Calculated properties

| crystal | symmetry | system | theory | phonon frequency at 50% of cumulative κ_lat (grain size 100 nm) [cm^-1] | phonon frequency at 90% of cumulative κ_lat (grain size 100 nm) [cm^-1] |
|---|---|---|---|---|---|
| LiSrSb | Pnma | T = 300 K | r2SCAN+rVV10 | 64 | 102 |
| AgNiPd2O6 | C2/m | T = 600 K | r2SCAN+U | 152 | 286 |
| Hf2Pt2InBi | I-42d | T = 300 K | r²SCAN | 64 | 116 |
| CaAgP | Pnma | T = 600 K | r²SCAN | 44 | 209 |
| spinel MnSc2S4 | - | T = 600 K | r²SCAN | 65 | 178 |
| NiGa2Te4 | P1 | at 600 K | r2SCAN+rVV10 | 38 | 68 |
| Ba4NiSbO8 | Cmmm | T = 600 K | r2SCAN+U | 58 | 281 |
| Zn3MnTe4 | P-43m | T = 600 K | r2SCAN+rVV10 | 41 | 92 |
| La5V2O12 | C2 | T = 300 K | r2SCAN+U | 64 | 307 |
| K2AgF4 | P21/c | at 300 K | r²SCAN | 49 | 158 |
| MgVO(AsO4) | P212121 | at 300 K | r²SCAN | 72 | 311 |
| ZnGeF6 | R-3 | T = 600 K | r²SCAN | 68 | 215 |
| Er2CdS4 spinel | - | T = 300 K | r²SCAN | 46 | 115 |
| layered Li2MnO3 | C2/m | at 600 K | r2SCAN+U | 136 | 481 |
| YbBi2O4Cl | P4/mmm | T = 300 K | r²SCAN | 75 | 331 |
| Ga2AlTe3 | C2/m | T = 300 K | r2SCAN+rVV10 | 45 | 84 |
| SrNiSi2O6 | C2/c | at 300 K | r2SCAN+U | 101 | 366 |
| MgGeN2 | I-42d | T = 600 K | r²SCAN | 141 | 305 |
| VTe | P4/nmm | at 600 K | r2SCAN+rVV10 | 55 | 234 |
| Mg2ZnMoN4 | I-42m | T = 300 K | r²SCAN | 100 | 248 |
| MnTa2Se4 | C2/m | T = 300 K | r²SCAN | 61 | 155 |
| AgAuSe4 | P2/c | T = 600 K | r²SCAN | 27 | 74 |
| AgScV2O7 | C2 | at 300 K | r²SCAN | 104 | 342 |
| NiCo2F6 | P42/mnm | T = 600 K | r2SCAN+U | 94 | 222 |